DFT results

According to transition-state theory on RPBE//r2SCAN+rVV10, the etch step Br2(g) → Br (on a further Si) + Br (on a further Si), with the surface's Si-Si parted, and Si-H formed (the first reaction of Br2 near the Si-Si back bond of (*Si)SiBr3; once the site has reacted with 2 HBr) on (2×1) Si(100) with one hydrogen atom chemisorbed on each atom of the surface dimers (simulation box with 1.18 nm² in-plane area) (remark: r2SCAN+rVV10 missed its lab check on barriers; another bond may react more easily) has a log base 10 of the number of barrier crossings per second per open site from the gas at 25 °C and 1 Torr of -28.1, a log base 10 of the number of barrier crossings per second per open site from the gas at 250 °C and 1 Torr of -15.4 and a log base 10 of the number of barrier crossings per second per open site from the gas at 600 °C and 1 Torr of -8.6.
At the PBEsol ΔSCF on r2SCAN+rVV10 geometries level, a Cl atom (in Cl3Zr; bonded to Zr; accepting an H bond from O; one of 3 alike) of the adsorbed product of the step O-H* + ZrCl4 → O-ZrCl3* + HCl on hydroxylated ZnO(10-10) surface of wurtzite with 3.0 terminal OH, 3.0 bridging OH and 3.0 H2O molecules per nm² (0.75 nm⁻² coverage) (remark: its lab check passed, but had no case like this; the product may have lower forms) shows a binding energy Eb of the chlorine 2p3/2 level with respect to the vacuum level of the surface without adsorbates (calibrated to one measured line) of 202.98 eV.
At the r2SCAN+rVV10 level, B2H6 adsorption on fluorinated bixbyite Y2O3(111), bridging F coverage 3.1 nm⁻² (coverage 0.52 per nm², reacted: 1 of its B on 1 O and 1 Y, 1 of its B on 1 Y, 2 of its H on 1 Y, rearranged, and in the adsorbate 1 B-H bond opened) (remark: not checked against measurements; other products may be lower) shows a reactive adsorption energy from the gas (negative if exothermic) of -1.94 eV.
At the HSE06 ΔSCF on r2SCAN+rVV10 geometries level, a Ga atom (bonded to 3 C, and to O of the surface) of intact adsorbed Ga(tBu)3 on α-cristobalite SiO2(101) with 4.9 single silanols per nm² (coverage 0.61 per nm²) (remark: not checked against measurements) shows a core-level Ga 2p3/2 binding-energy shift (relative to Ga bonded to 3 C in gaseous Ga(tBu)3) of -1.06 eV.
At the HSE06 ΔSCF level, an O atom (bonded to 3 Al at 1.92 to 2.09 Å and 1 In at 2.04 Å; bonded to the added In; 1.9 Å into the amorphous Al2O3 from the interface) at In on Al's site (charge 0; 2.1 Å into the amorphous Al2O3 from the interface) in a stack of amorphous InGaZn4O7 capped with amorphous Al2O3 (remark: atoms' shifts narrowly missed their lab check; one small model of the interface) shows an O 1s BE shift (reference: mean peak position inside the amorphous Al2O3, defect absent) of -0.56 eV.
At the r2SCAN+rVV10//rev-vdW-DF2 level, MeCp adsorbed on Ir(100) (remark: the same calculation in rev-vdW-DF2 missed its lab check) shows a reaction energy of formation from gaseous CH4 and gaseous H2 of 3.74 eV.
According to RPBE, a 2-atom Zn cluster on bare ZrN(100) (unreacted with the surface) (remark: the same calculation in r2SCAN+rVV10 missed its lab check; the program warned about an electronic state; the heaped form may be barely stable, or a saddle) has a flat-lying to heaped or upright conversion energy of 0.28 eV.
At the LAK with a full core hole on r2SCAN geometries level, an O atom (neighbours Zn at 1.89 Å (which has 4 O), Zn at 1.97 Å (4 O), Zn at 1.98 Å (4 O), Zn at 2.05 Å (4 O)) in amorphous In-Zn-O with In:Zn = 1:5 (quenched structure 5, no defects, broadening of 1 eV, energy axis shifted so the ZnO peak matches experiment) (remark: not checked against measurements; a learned potential made the glass) shows an O K-edge XANES peak height (absolute cross section, peak 1 of 2) of 1.11 Mb and an O K-edge XAS peak cross-section (peak 2 of 2) of 0.48 Mb.
According to RPBE-D3//r2SCAN+rVV10, hexafluorobutadiene adsorbed on hydroxylated β-Ga2O3(010), with 5.8 terminal OH and 5.8 bridging OH per nm² (coverage 0.73 per nm², intact) (remark: not checked against measurements) has a binding energy to the surface (negative if bound) of -0.42 eV.
According to r2SCAN ΔSCF on r2SCAN+rVV10 geometries, a C atom (bonded to H, 2 C and Ru; one of 4 alike) of intact adsorbed Ru(EtCp)2 on pristine monoclinic HfO2(001) (0.95 nm⁻² coverage) (remark: its lab check passed, but had no case like this; the surface is metastable, as it has a lower form; partly dissociated, with a bond stretched by over 18%; a bond of the surface opens) has a binding energy Eb of the carbon 1s level with respect to the vacuum level of the surface without adsorbates (calibrated to one measured line) of 290.33 eV.
At the detailed balance with unit sticking on rev-vdW-DF2 level, Al(CH3)2F adsorbed on Al/Ru-terminated RuAl(110) (remark: this method missed its lab check on binding energies; some starts fell apart, so it may be short-lived) shows a log10 of the rate constant for desorption in s⁻¹ at 200 °C of -0.6, a log10 of the rate constant for desorption in s⁻¹ at 300 °C of 2.6 and a log10 of the rate constant for desorption in s⁻¹ at 400 °C of 4.8.
At the r2SCAN level, a Mg–Be defect pair (MgGa–BeGa) in wurtzite GaN (spin-polarized, total moment 1 μB at charge state +1 and 0 μB at charge state 0) (remark: one charge is never the lowest (negative U); the spin is unsure; one charge would lose its carrier to a band; such energies were too low in their lab check) shows a vertical luminescence energy for conduction-band electron capture, initial defect charge +1 of 1.42 eV and a vertical photoionisation energy for hole release from charge state +1 of 0.95 eV.
At the r2SCAN level, an ordered alloy with S substituting for 1 of 16 Ge atoms in Ge (Fd-3m, no. 227) (F-43m Ge15S simulation cell, zero net charge) (remark: good to about 1 Å³) shows a misfit volume per S solute atom with respect to the pure host of 5.7 Å^3.
At the HSE06 on r2SCAN geometries level, an O atom (bonded to 2 In and 2 Zn; 3.60 Å from the defect) at interstitial H (charge +1; as a hydroxyl; nearest metals Zn at 2.2 Å, In at 2.5 Å, Zn at 2.5 Å, In at 2.5 Å and In at 2.6 Å) in amorphous In-Ga-Zn-O (In:Ga:Zn = 5:1:6) (remark: such values missed their lab check; a learned potential made the glass) shows a ¹⁷O NMR quadrupolar coupling parameter C_Q of 3.43 MHz.
According to PBEsol on HSE06 geometries, a Co-for-Si substitution (CoSi) in zinc blende SiC (3C polytype, charge -1, spin 2, about D2d symmetry, nucleus: Si with 4 C at 1.85 to 1.89 Å, 3.08 Å from the atom with the most spin, mean of 8 alike) (remark: not a gapped ground state in this method) has an atomic spin population (Voronoi partitioning) of 0.026 electrons.
According to HISS, a N-for-O substitution (NO) in rutile GeO2 (total magnetic moment 1 μB for q = +2 and 0 μB for q = +1, metastable configuration at q = +2) (remark: one charge is never the lowest (negative U); such values missed their lab check) has a vertical luminescence energy for conduction-band electron capture, initial defect charge +2 of 1.42 eV and a vertical photoionisation energy for hole release from charge state +2 of 3.62 eV.
At the r2SCAN ΔSCF level, an O atom (of a hydroxyl; neighbours Zn at 2.01 Å (which has 4 O), In at 2.12 Å (4 O), Zn at 2.18 Å (5 O); H at 1.013 Å; 1.01 Å from the defect) at interstitial H (charge -1; as a hydroxyl; nearest metals In at 2.3 Å, Zn at 2.3 Å, Zn at 2.6 Å, In at 2.7 Å and In at 2.8 Å) in amorphous In-Ga-Zn oxide (In:Ga:Zn = 3:1:1) (remark: a learned potential made the glass; it may ionize in a larger cell; metals trap two of the electrons, and in HSE06 such forms are almost never as stable as charge +1; without the cell's charged background, about 0.2 eV higher per unit of positive charge) shows a ΔBE(O 1s) relative to the O mean in the defect-free film of 1.49 eV.
At the HSE06 on r2SCAN geometries level, an In atom (neighbours O at 2.09, 2.17, 2.19 and 2.22 Å; H at 1.74 Å; nearest metal In at 3.27 Å; 1.74 Å from the defect) at interstitial H (charge -1; as H on metal; nearest metals In at 1.7 Å, In at 2.0 Å, In at 3.1 Å, In at 3.5 Å and Ga at 3.7 Å) in amorphous In-Ga-Zn-O (In:Ga:Zn = 10:1:1) (remark: such values missed their lab check, which had only other elements; a learned potential made the glass; usually not the lowest form at this charge) shows a C_Q (e²qQ/h) of ¹¹⁵In of -292 MHz and a quadrupolar asymmetry of 0.23.
At the B3LYP-D4/C-PCM level, the reaction intermediate for cleavage of the Ti–O bond in Ti(OH)3-OTi(OH)3 (TiO2 cluster model) by HF in aqueous solution (6 further explicit waters, etchant at 1 mol/L, a path on which the metal first binds the new group; at this point: with the bond whole and a new group other than water on the metal) shows a Ti-O bond distance (bond to the leaving group) of 1.828 Å, a length of the new Ti-F bond of 1.874 Å and an angle between the newly bound group and the leaving group at the reaction center of 163 deg.
At the PBEsol level, antipolar orthorhombic (Pbca) Hf0.5Zr0.5O2 with Al on 6.25% of the cation sites and W on 3.12% of the cation sites (stress-free, one quasi-random Zr15Hf14Al2WO64 cell) (remark: not checked against measurements) shows a shortest cell edge in the pseudocubic setting of 4.978 Å, an intermediate pseudo-cubic cell parameter of 5.040 Å and a maximum pseudocubic lattice parameter of 5.204 Å.
At the ωB97X-D3(BJ) level, the gas-phase oxidative addition Ru(chd)(CO)2 + H2S → RuH(chd)(SH)(CO)2 (chd: 1,3-cyclohexadiene) (remark: a species has a lower, rearranged form; the path may end in a higher isomer of the product) shows a S···H separation in the product after cleavage of this bond of 3.97 Å, a Mayer's bond order for the ruptured sulfur-hydrogen bond in the reaction product of 0.02, a length of the newly formed Ru–S bond in the product of 2.46 Å, a Ru–S Mayer bond order in the product (new bond) of 0.85, a length of the newly formed Ru–H bond in the product of 1.60 Å and a Ru–H Mayer bond order in the product (new bond) of 0.76.
At the r2SCAN level, a Fe-for-Al substitution (FeAl) in zinc blende AlAs (F-43m, no. 216) (minimum-energy configuration at every charge state) (remark: not checked against measurements) shows a relaxation volume in charge state 0 of -0.8 Å^3, a slope of the defect formation energy versus biaxial strain in the (001) plane (tensile positive) for charge state 0 of 4 meV/% and a strain derivative of the defect formation energy under uniaxial tension along [110], charge state 0 of 2 meV/%.
At the PBEsol level, the step along [011] on the (100) surface of Pt (Fm-3m) (unreconstructed, one layer high, from the vicinal (11 -1 1) surface with terraces 15.2 Å wide) (remark: rough, as it depends on the slab's thickness; such dipoles came out smaller than the few measured ones) shows a dipole moment per step-edge period μ_step (positive for a work function decrease) of 0.041 D.
According to harmonic transition-state theory on RPBE//rev-vdW-DF2, the reaction Si2H6* → 2 SiH3* on Si-terminated tetragonal MoSi2(112) precovered with 3.6 (Cp) per nm² (slab area 1.65 × 10⁻¹⁴ cm² per cell) (remark: the barrier may be too high, as the path starts above the reactants' lowest state; the layer rearranges into a higher form than its reference, and a lower one may exist; the search may have missed a lower arrangement of the layer) has a decadic logarithm of the reactive sticking coefficient at 300 °C in the absence of blocking by the layer of -28.5.
According to rev-vdW-DF2, the reaction Ti(CH3)(NH3)Cp2* → Ti(NH3)Cp2* + CH3* on N/Ti-terminated TiN(100) (remark: this method puts whole depositions too far uphill) has a reaction energy for separately adsorbed reactants and products of -0.06 eV.
At the ωB97M-V//ωB97X-D3(BJ) level, the metathesis reaction Ga(C2H5)3 + GeH4 → GaH(C2H5)2 + GeH3CH2CH3 in the gas phase (remark: not checked against measurements) shows an enthalpy of activation at 298 K (singlet pathway, from separated reactants) of 124.8 kJ mol⁻¹.
At the PBEsol level, sphalerite-type ZnO with Na and In occupying 25% and 25% of the cation sublattice, respectively (cell and ions relaxed to zero stress, single Zn24Na12In12O48 SQS cell) (remark: not checked against measurements) shows an a lattice parameter of 4.769 Å.
At the r2SCAN on r2SCAN+rVV10 geometries level, a surface O atom (bonded to 3 Al, and to Ga of the adsorbate; 2.0 Å below the adsorbate-free surface's top heavy atom) beside intact adsorbed GaEt3 on amorphous Al2O3 with 7.2 F per nm² (coverage 0.90 per nm²) (remark: one small patch, and a learned potential made the glass; the surface is metastable, as it has a lower form; a bond of the surface opens) shows a Bader charge on O in the ground state of -1.64 e and a final-state Bader charge of O, including the core-hole charge of -0.97 e.
At the r2SCAN level, an extra Ge atom in amorphous La2O3 (charge +2, mean over cells' lowest sites) (remark: a learned potential made the glass) shows a Ge Bader charge of 1.19 e and a total magnetisation of 0.0 μ_B.
According to RPBE//rev-vdW-DF2, the reaction Al(CH3)* → Al* + CH3* on Al-terminated γ-TiAl(110) precovered with 15.3 Al per nm² (1.37 nm² cell) has an energy barrier for the surface reaction from the adsorbed initial state of 0.75 eV, an activation energy of the reverse reaction from the separately adsorbed products of 0.80 eV and a ΔETS relative to the clean surface (gas-phase reference for both) of -0.43 eV.
According to HSE06 on r2SCAN geometries, cubic BN (F-43m) with Mg at 3.12% of the B positions and a dopant density of 2.7 × 10²¹ /cm³ (periodically doped with neutral impurities, r2SCAN cell parameters from before doping, excluding SOC) (remark: not checked against measurements; unreliable, as the coarse k-mesh may polarize the carriers falsely; its carriers are neither clearly free nor bound) has a magnetic moment per impurity atom of 1 μ_B, an on-site magnetic moment of magnesium of 0.03 μ_B and a magnetic moment μNN on the neighbors of Mg of 0.40 μ_B.
At the r2SCAN with semicore states level, the 48 Zn atoms in amorphous Ga-Zn-O with Ga:Zn = 1:2 (non-defective cell, melt-quench realization 6) (remark: such values missed their lab check; a learned potential made the glass) shows a ⁶⁷Zn C_Q magnitude averaged over all sites of 22.7 MHz, a mean abs(C_Q) of ⁶⁷Zn (42 sites, Zn–O CN = 4) of 21.9 MHz and a mean abs(C_Q) of ⁶⁷Zn (4 sites, Zn–O CN = 5) of 18.2 MHz.